DFT results

## I1 Ir1 Te1 [C2/m]
r²SCAN, averaged at 300 K results
mean hole effective mass m_h*: 0.64 m0

## Li1 S2 Sb1 [Cc]
r²SCAN, averaged at 300 K results
mean hole effective mass m_h*: 0.27 m0

## Nb1 S3 Tl1 [Pnma]
r²SCAN+rVV10, averaged at 300 K results
mean hole effective mass m_h*: 1.30 m0

## Ba2TeO4 [Fmm2]
r²SCAN, averaged at 300 K results
mean hole effective mass m_h*: 3.00 m0

## Ge2 O5 Pb1 [C2/c]
r²SCAN, averaged at 300 K results
mean hole effective mass m_h*: 1.26 m0

## As1 Ga3 Sb2 [Cmc21]
r²SCAN+rVV10, averaged at 300 K results
mean hole effective mass m_h*: 0.45 m0

## Be2 S4 Sn1 [I-4]
r²SCAN, averaged at 300 K results
mean hole effective mass m_h*: 1.02 m0

## Zn2P2Se6 [P-31m]
r²SCAN+rVV10, averaged at 300 K results
mean hole effective mass m_h*: 0.56 m0

## Ge1 K1 P1 [R3m]
r²SCAN+rVV10, averaged at 300 K results
mean hole effective mass m_h*: 0.43 m0

## cesium manganese bromide [P63/mmc]
r²SCAN+U+rVV10, averaged at 300 K results
mean hole effective mass m_h*: 3.32 m0

## Cr3 In5 O12 [I213]
a calculation of effective masses (r²SCAN on HSE06's structure, without spin-orbit coupling) results
mean hole effective mass m_h*: 32.34 m0
hole effective mass in the lightest direction: 32.34 m0
hole effective mass in the heaviest direction: 32.34 m0
hole DOS mass: 15.71 m0
VB1–VB2 splitting at the VBM: 0.10 eV
smallest energy separation to the next band among states near the valence band maximum: 0.00 eV

## aluminum arsenate [I41md]
a calculation of effective masses (r²SCAN on HSE06's structure, without spin-orbit coupling) results
mean hole effective mass m_h*: 1.44 m0
conduction-band density of states effective mass: 0.36 m0
lightest principal electron mass: 0.33 m0
effective electron mass m_n* in the direction of largest mass: 0.38 m0
vertical energy gap from the conduction band edge to the next band up: 2.96 eV
hole DOS mass: 1.43 m0

## Ac2 Ge1 O6 Zn1 [Fm-3m]
r²SCAN, averaged at 300 K results
mean hole effective mass m_h*: 1.17 m0

## O6 Pb1 Sr2 W1 [P21/c]
r²SCAN, averaged at 300 K results
mean hole effective mass m_h*: 0.69 m0

## ScTeCl [C2/m]
r²SCAN+rVV10, averaged at 300 K results
mean hole effective mass m_h*: 0.65 m0

## Be1 O4 Sr3 [R-3c]
r²SCAN, averaged at 300 K results
mean hole effective mass m_h*: 2.25 m0

## Ga1 Li1 N4 Si2 [Pc]
r²SCAN, averaged at 300 K results
mean hole effective mass m_h*: 2.10 m0

## double perovskite lanthanum nickel manganite [P21/c]
r²SCAN+U, averaged at 300 K results
mean hole effective mass m_h*: 1.02 m0

## Ga1 Ge2 Te1 [P-3m1]
r²SCAN+D4, averaged at 300 K results
mean hole effective mass m_h*: 0.23 m0

## Zn2SiO4 [I-42d]
a calculation of effective masses (r²SCAN on HSE06's structure, without spin-orbit coupling) results
mean hole effective mass m_h*: 5.41 m0
conduction-band density of states effective mass: 0.36 m0
lightest principal electron mass: 0.36 m0
effective electron mass m_n* in the direction of largest mass: 0.38 m0
vertical energy gap from the conduction band edge to the next band up: 3.89 eV
hole DOS mass: 15.73 m0

## Br1 I1 Pd1 [Pmn21]
a calculation of effective masses (r²SCAN on HSE06+D3's structure, without spin-orbit coupling) results
mean hole effective mass m_h*: 1.42 m0
conduction-band density of states effective mass: 7.26 m0
lightest principal electron mass: 0.46 m0
effective electron mass m_n* in the direction of largest mass: 6.58 m0
vertical energy gap from the conduction band edge to the next band up: 0.27 eV
hole DOS mass: 2.10 m0

## HgPSeS2 [P-1]
r²SCAN, averaged at 300 K results
mean hole effective mass m_h*: 0.81 m0

## Ag2Cd5In4Se12 [P21]
r²SCAN+rVV10, averaged at 300 K results
mean hole effective mass m_h*: 1.80 m0

## Sr2YPaO6 [Fm-3m]
r²SCAN, averaged at 300 K results
mean hole effective mass m_h*: 1.01 m0